Calculated properties

Task: estimate the rev-vdW-DF2//r²SCAN+rVV10 result for the ligand transfer F* + Al(C2H5)3 → C2H5* + AlF(C2H5)2, which hands C2H5 to a top Al atom (originally bonded to 5 F) on 5-fold site of α-AlF3(01-12) (1.92 nm² cell) (remark: not checked against measurements).
Answer: ΔE of the deepest bound state found vs. the separated reactants -2.11 eV